1. atom of hydrogen bound to the silicon-terminated (10-12) face of NbSi2 already covered with 3.9 N(CH3)2 units per square nanometer, slab area 1.53 × 10⁻¹⁴ cm² per cell: rev-vdW-DF2 d_min(H–Si), adsorbate H to surface Si 1.66 Å, d_min(H–Nb), adsorbate H to surface Nb 2.05 Å
2. H* on Si-terminated tetragonal WSi2(112) with additional Si preadsorbed at a coverage of 7.2 nm⁻², slab area 1.24 × 10⁻¹⁴ cm² per cell: rev-vdW-DF2 (remark: the surface itself rearranges; an adsorbed state may be short-lived) d_min(H–Si), adsorbate H to surface Si 1.50 Å
3. H on PtSi(011) (b < a < c), Si-terminated and precovered with 10.1 Si adatoms/nm², slab area 1.58 × 10⁻¹⁴ cm² per cell: rev-vdW-DF2 d_min(H–Si), adsorbate H to surface Si 1.51 Å
4. atomic H adsorbed on Ni-terminated δ-Ni2Si(100) (axes b < a < c) precovered with 13.4 Si per nm², slab area 1.05 × 10⁻¹⁴ cm² per cell: rev-vdW-DF2 (remark: the surface itself rearranges) d_min(H–Si), adsorbate H to surface Si 1.50 Å